{"formula": "H-elimination step Mo((CH₃)₃CN)2(N(CH₃)₂)2* → Mo((CH₃)₃CN)2(CH₃NCH₂)(N(CH₃)₂)* + H* on an Mo(110) surface carrying 14.3 Si atoms nm⁻²", "case": "cell cross-section 1.75 nm^2", "xc": "optB88-vdW//rev-vdW-DF2", "remark": "the same calculation in rev-vdW-DF2 missed its lab check on clean surfaces' barriers", "energy of the transition state relative to the gas-phase reactant [eV]": -0.37}
{"formula": "TiN", "sg": "Fm-3m", "case": "interstitial Sb", "xc": "PBEsol on r2SCAN geometries", "remark": "not checked against measurements; it pushes an atom of N off its site", "solution energy (against bulk Sb) [eV]": 14.23}
{"formula": "amorphous Ga-Zn oxide (Ga:Zn = 1:1)", "case": "Zn atom (bonded to 4 O; 2.76 Å from the defect) at an O vacancy holding one H (charge -1; as H on metal; the missing O was bonded to 2 Ga and 2 Zn; nearest metals Ga at 1.7 Å, Zn at 2.1 Å, Ga at 2.3 Å, Zn at 2.4 Å and Zn at 2.8 Å)", "xc": "LAK on r2SCAN geometries", "remark": "such values missed their lab check; a learned potential made the glass; it may ionize in a larger cell; metals trap two of the electrons", "quadrupole coupling C_Q of ⁶⁷Zn [MHz]": -14.3}
{"formula": "InP", "case": "P_In-Sn_In complex, charge +1, Cs symmetry, local vibrational mode: the 2nd highest of 11", "xc": "r²SCAN", "share of the mode's kinetic energy (on the defect's P)": 0.52, "share of the mode's kinetic energy (on a P 2.26 Å from the defect's P, the highest in share of 3 such)": 0.25, "share of the mode's kinetic energy (on a P 2.26 Å from the defect's P, the 2nd highest in share of 3 such)": 0.15, "share of the mode's kinetic energy (on a P 2.26 Å from the defect's P, the 3rd highest in share of 3 such)": 0.05, "angle of the motion from a ⟨110⟩ direction (for the defect's P) [degrees]": 14}
{"formula": "bare Ta(110)", "case": "ordered monolayer of the thiol C11H24OS (R-SH → RS* + ½ H2, R = 11-hydroxyundecyl)", "xc": "optB88-vdW on rev-vdW-DF2 geometries", "remark": "this kind of calculation missed its lab check", "packing density with the lowest energy per molecule (out of 3.72, 4.35 and 5.21) [molecules/nm²]": 3.72}
{"formula": "SiC", "sg": "F4̄3m", "case": "Mg_Si substitutional defect at a 30° Shockley partial with Si core, Burgers vector 1/6⟨112⟩, line along ⟨110⟩, glide plane (111), core structure: glide set, with its core atoms paired along the line, one defect per 12.3 Å of line", "xc": "r²SCAN", "distance from Mg to its nearest atom (in the bulk, charge -1) [Å]": 2.06, "Löwdin charge of Mg (in the bulk, charge -1) [e]": 1.55, "Hirshfeld moment of Mg (in the bulk, charge -1) [μB]": 0.06}
{"formula": "Mg", "sg": "P6₃/mmc", "case": "cleavage along the (101̄0) plane, split where the atomic layer spacing is 1.83 Å", "xc": "RPBE on rescaled r2SCAN geometries", "remark": "not checked against measurements", "relaxed work of separation (both faces together, in the 1×1 cell) [J/m²]": 1.162, "rigid work of separation (both faces together, unrelaxed) [J/m²]": 1.182, "peak traction (in rigid separation, estimated at r2SCAN's peak opening) [GPa]": 6.67}
{"formula": "a-In–Ga–Zn–O with cation ratio In:Ga:Zn = 1:3:6", "case": "O atom (bonded to 1 Ga and 3 Zn; 2.94 Å from the defect) at an O vacancy with one H 2.9 Å away (charge -1; as H on metal; the missing O was bonded to 1 Ga and 2 Zn; the metals nearest to the vacant site are Ga at 1.5 Å, Zn at 1.7 Å, Zn at 1.8 Å, Zn at 2.7 Å and Ga at 3.3 Å)", "xc": "LAK on r2SCAN geometries", "remark": "such values missed their lab check; a learned potential made the glass; metals trap two of the electrons, and in HSE06 such forms are almost never as stable as charge +1", "quadrupole coupling C_Q of ¹⁷O [MHz]": -2.30}
{"formula": "PdSi", "sg": "Pnma", "case": "free-standing 0.57 nm diameter [010] nanowire, 6 atoms per repeat, as Pd3Si3", "xc": "PBEsol + non-self-consistent spin-orbit coupling on rescaled r2SCAN geometries", "density of states at the Fermi level [states/(eV atom)]": 0.484}
{"formula": "transition state for gas-phase ligand exchange between SiBr₄ and SiCl₄ to give SiBr₃Cl and SiBrCl₃", "case": "on the singlet surface", "xc": "ωB97X-D3(BJ)", "Si-Br distance (breaking bond) [Å]": 2.37, "Si-Br Mayer bond order (breaking bond)": 0.79, "Si-Cl distance (breaking bond) [Å]": 2.38, "Si-Cl Mayer bond order (breaking bond)": 0.64, "Si-Cl distance (forming bond) [Å]": 2.39, "Si-Cl Mayer bond order (forming bond)": 0.63}
{"formula": "Rh", "sg": "Fm3̄m", "case": "freestanding 1.21-nm-thick (110)-oriented thin film, 9 atomic layers thick, top surface covered by an ordered nitrogen overlayer at 9.8 atoms nm⁻², T = 300 K, current ∥ [11̄0]", "xc": "RPBE on rescaled r2SCAN geometries", "remark": "not checked against measurements; functionals differ widely on its moments", "ballistic conductance per width [G₀/nm]": 22.8, "ballistic conductance per cross-sectional area [×10¹⁵ S/m²]": 1.44, "ratio to the bulk's ballistic conductance per area": 0.638, "ratio to the bulk's conductivity (at the same constant relaxation time)": 0.391, "ratio to the clean film's ballistic conductance (along the same crystal direction)": 0.860}
{"formula": "polar orthorhombic ZrO₂ (space group 29) with cation-site Ba at 6.25% and compensating O vacancies on 3.12% of the O sublattice", "case": "epitaxially strained to the (001) plane of the polar phase at 0% biaxial strain, in its own lowest-energy orientation, single Zr₃₀Ba₂O₆₂ SQS", "xc": "r²SCAN", "remark": "not checked against measurements", "shortest edge of the pseudocubic cell [Å]": 5.072, "middle edge of the pseudocubic cell [Å]": 5.160, "longest edge of the pseudocubic cell [Å]": 5.331}
{"formula": "hydroxylated cubic bixbyite In₂O₃(111) at a bridging OH coverage of 3.4 per nm²", "case": "band of the O-H stretch of hydrogen-bonded OH bonded to three In (one mode per cell) at the reacting site after the step O-H* + HfCl4 → O-HfCl3* + HCl, supercell cross-section 1.8 nm²", "xc": "r2SCAN+rVV10", "remark": "such values missed their lab check in r2SCAN+rVV10; the product may have lower forms", "harmonic wavenumber [cm-1]": 3561, "harmonic wavenumber with D in place of H [cm-1]": 2594}
{"formula": "Cu", "sg": "Fm3̄m", "case": "pair of substitutional Al and W atoms on the Cu sublattice, 108-atom host supercell", "xc": "PBEsol on rescaled r2SCAN geometries", "remark": "not checked against measurements; may not be converged with the k-mesh; only an order of magnitude, with no vibrational entropy", "log10 of the equilibrium pairing constant (the pairs' concentration over the product of the lone atoms', all per host atom, in dilute solution at 100 °C)": 2.1, "log10 of the equilibrium pairing constant (the pairs' concentration over the product of the lone atoms', all per host atom, in dilute solution at 400 °C)": 1.9}
{"formula": "Si3Ge (P-4m2) with N on 0.694% of the Si sites (2.5×10²⁰ cm⁻³)", "case": "ordered alloy, periodic array of neutral dopants, site beside 4 Si, at the undoped r2SCAN lattice, site symmetry m", "xc": "r²SCAN", "remark": "not checked against measurements", "mean nearest-neighbor distance of N [Å]": 2.174, "shortest nearest-neighbor distance of N [Å]": 1.840, "longest nearest-neighbor distance of N [Å]": 3.157, "displacement of N from the lattice site [Å]": 0.60, "magnetic moment per dopant [μB]": 1, "mean nearest-neighbor distance of the replaced atom in the undoped host [Å]": 2.362}
{"formula": "reaction of adsorbed MoF₂ with adsorbed hydrogen to form adsorbed MoF and adsorbed HF on Mo/Si-terminated tetragonal MoSi₂(110)", "xc": "rev-vdW-DF2", "remark": "this method missed its lab check; the saddle is only one stage's, and another may be higher; DFT didn't follow the whole path", "activation barrier from the separately adsorbed reactants [eV]": 1.40}
{"formula": "HfO2", "sg": "Pca21", "case": "Sc on Hf's site next to Sc on Hf's site, in its lowest form at each charge", "xc": "DD-r2SCAN", "remark": "not checked against measurements", "relaxation volume (charge 0) [Å³]": 3.6, "slope of the formation energy with tensile biaxial strain in the (001) plane (charge 0) [meV/%]": 6, "slope of the formation energy with tensile strain under uniaxial stress along [100] (charge 0) [meV/%]": 55}
{"formula": "missing Si atom close to the Si₃N₄/Si(001) heterointerface", "case": "3.8 Å on the Si side of interface 1, site bonded to 4 Si atoms", "xc": "HSE", "remark": "one site in one model; a metastable level; the defect moves or rebonds away from this site; includes a wider rearrangement of the stack; the carrier is trapped on other atoms nearby; not converged with the cell's size; this method missed its lab check", "transition level above valence band of Si (+1/0) [eV]": 0.05, "transition level below conduction band of Si (+1/0) [eV]": 1.08, "transition level above valence band of amorphous Si3N4 (+1/0) [eV]": 1.58, "transition level below conduction band of amorphous Si3N4 (+1/0) [eV]": 2.86}
{"formula": "substitutional In on the W site in amorphous WSi₂", "case": "site average", "xc": "RPBE on r2SCAN geometries", "remark": "not checked against measurements; a learned potential made the glass; some hops differ from the host atom's; only 2 sites gave a value; sites were chosen for an easy hop of the host's atom", "binding energy to a neighbouring W vacancy (positive if they attract) [eV]": 0.46}
{"formula": "transition state no. 3 for aqueous Zr-O bond cleavage of the ZrO₂ cluster model Zr(OH)₃-OZr(OH)₃ by HF with a H₃O⁺ ion", "case": "3 further explicit waters, etchant at 1 mol/L, its parts already together, a path on which the metal first binds the new group; at this point: Zr-O breaks", "xc": "B3LYP-D4/C-PCM", "Zr-O distance (bond to the leaving group) [Å]": 3.185, "magnitude of the imaginary frequency [cm-1]": 117}
{"formula": "antiparallel bilayer of CdI2-type PbCl2 midway between AbC AcB and AbC BaC stacking", "case": "stacking order: bottom → top, anions: uppercase", "xc": "LDA", "remark": "not checked against measurements", "energy relative to AbC AcB stacking [meV per unit cell]": 28.94, "interlayer spacing between the facing atomic planes [Å]": 2.750}
{"formula": "aqueous conversion of [TiO(C9H7NO)(H2O)4]²⁺ (distorted octahedral, singlet, ligand bound by 1 phenolic O, protonated at ring N) to [Ti(C9H7NO)(OH)2(H2O)3]²⁺ (octahedral, singlet, ligand bound by 1 phenolic O, protonated at ring N)", "case": "balanced by liquid water; ligand, in any protonation state: 8-hydroxyquinolinate", "xc": "LC-ωPBE-D3(BJ)/SMD//B3LYP-D4 with no outer waters", "remark": "not checked against measurements", "standard Gibbs energy change at 25 °C [kJ/mol]": -6.6}
{"formula": "Os", "sg": "P6₃/mmc", "case": "point defect Ir_Os", "xc": "PBEsol on r2SCAN geometries", "remark": "not checked against measurements", "solution energy (against bulk Ir) [eV]": -0.04}
{"formula": "a bilayer of GaSe-type GaInSe2 (Se-Ga-In-Se from the bottom) midway between AbbA BaaB and AbbA CbbC stacking", "case": "sites lettered from the bottom, anions in capitals", "xc": "optB86b-vdW", "remark": "not checked against measurements; sensitive to the choice of valence shells", "energy relative to AbbA BaaB stacking [meV per unit cell]": 14.31, "interlayer spacing between the facing atomic planes [Å]": 3.241}
{"formula": "SiO₂(101) (α-cristobalite, 4.9 single silanols/nm²)", "case": "band of the O-H stretch of hydrogen-bonded OH bonded to Si (one mode per cell) at the reacting site after the step O-SiMe3* + MgCp2 → O-Mg(C5H5)* + Si(C5H5)Me3 (earlier: SiMe3(NMe2) binds at O-H and loses NMe2 as HNMe2), supercell cross-section 1.6 nm²", "xc": "GGA-PBEsol", "remark": "the product may have lower forms", "mean length of the stretching bonds [Å]": 0.997}
{"formula": "W", "sg": "Pm3̄n", "case": "vanadium diffusing by the vacancy mechanism, replacing tungsten, with a tungsten-site vacancy as its partner", "xc": "optB86b-vdW on r2SCAN geometries", "remark": "the same calculation in r2SCAN missed its lab check on differences between solutes", "activation energy of diffusion with equilibrium vacancies [eV]": 6.28, "activation energy of diffusion at a fixed vacancy concentration [eV]": 2.67}
{"formula": "freestanding (1̄11)-oriented monoclinic Hf₀.₅Zr₀.₅O₂ (P21/c) thin film with a thickness of 6 cation layers", "case": "Hf and Zr in alternate planes, with 2 H2O taken up on each face, doped with 2 Gd for Hf and 1 O vacancy per 44 Å² cell, dopants in the outermost cation layer at the face with the higher vacuum level before doping", "xc": "one-shot HSE06 on r2SCAN+rVV10 orbitals and geometries", "remark": "not checked against measurements; sensitive to the arrangement of H; the k-mesh can miss a band edge; 4f levels left out", "ionisation energy (face with the higher vacuum level before doping) [eV]": 5.84, "ionisation energy (face with the lower vacuum level before doping) [eV]": 7.31, "electron affinity (face with the higher vacuum level before doping) [eV]": 0.75, "electron affinity (face with the lower vacuum level before doping) [eV]": 2.23, "calculated band gap (counting any surface states) [eV]": 5.08}
{"formula": "a-In–Ga–Zn–O with cation ratio In:Ga:Zn = 4:2:3", "case": "metal with a share of the trapped electrons at an O vacancy holding one H (charge -1; with two electrons trapped on metals)", "xc": "LAK ΔSCF on r2SCAN geometries", "remark": "not checked against measurements; a learned potential made the glass; without the cell's charged background, about 0.2 eV higher per unit of positive charge; most sites may ionize in a larger cell; some sites include a lasting rearrangement of the glass; most sites are probably less stable than at charge +1", "core-level Ga 2p binding-energy shift (relative to its element's mean in the defect-free film, mean over 5 sites where that is Ga) [eV]": -0.52, "core-level Ga 2p binding-energy shift (relative to its element's mean in the defect-free film, lowest of 5 sites where that is Ga) [eV]": -0.68, "core-level Ga 2p binding-energy shift (relative to its element's mean in the defect-free film, highest of 5 sites where that is Ga) [eV]": -0.21, "core-level In 3d binding-energy shift (relative to its element's mean in the defect-free film, mean over 27 sites where that is In) [eV]": -0.44, "core-level In 3d binding-energy shift (relative to its element's mean in the defect-free film, lowest of 27 sites where that is In) [eV]": -1.05, "core-level In 3d binding-energy shift (relative to its element's mean in the defect-free film, highest of 27 sites where that is In) [eV]": 0.19}
{"formula": "amorphous In-Ga-Zn oxide (In:Ga:Zn = 1:3:2)", "case": "Ga atom (bonded to 4 O; 3.77 Å from the defect) at an O vacancy (charge 0; the missing O was bonded to 2 Ga and 1 Zn; nearest metals Ga at 1.7 Å, Ga at 1.7 Å, Zn at 2.8 Å, Ga at 3.2 Å and Ga at 3.3 Å)", "xc": "LAK on r2SCAN geometries", "remark": "such values missed their lab check; a learned potential made the glass", "quadrupole coupling C_Q of ⁷¹Ga [MHz]": -6.8}
{"formula": "O-back-bonded Si dangling bond (two Si neighbours plus one O) near SiO₂ on Si(001), model 3", "case": "0.7 Å into the Si from interface 2, total charge 0, reaction: Si-H + H′2 → Si-H′ + HH′", "xc": "RPBE + transition-state theory with a kT/h prefactor", "remark": "one path at one site in one model; the same calculation in HSE06 missed its lab check", "log10 of the zero-point-corrected forward rate per second (at 125 °C)": -3.0, "log10 of the zero-point-corrected forward rate per second (at 400 °C)": 3.7}
{"formula": "AlN", "case": "Hf_Al-V_Al complex, charge -2, atom: Hf with 5 N at 1.93 to 2.49 Å, part of the defect", "xc": "PBEsol ΔSCF on r2SCAN geometries", "remark": "such values missed their lab check, which had only other elements; the frozen core may make Hf's shifts 10 to 20% too large", "core-level Hf 4f binding-energy shift (relative to Hf on Al's site at charge +1) [eV]": -1.74}
{"formula": "dissociative electron attachment to gas-phase Fe(C₆H₆)(C₄H₆) producing Fe(C₄H₆)⁻ and C₆H₆", "case": "ligand: butadiene", "xc": "ωB97M-V//ωB97X-D3(BJ)", "remark": "not checked against measurements; the double hybrid and the other functionals disagree; a ground state's spin is unsure; spin-contaminated", "thermochemical threshold energy at 0 K [eV]": 1.04}